First-principles data

We ran r2SCAN+rVV10 on Th3B2N3 [Cmmm, No. 65] and found that its elastic modulus (E) is 272 GPa. We ran DFT-HSE06 on kesterite Ag2ZnSnTe4 and found that its elastic modulus (E) is 43 GPa, its modulus of elasticity in shear is 16 GPa, its B_0 is 41 GPa and its A_U is 0.81.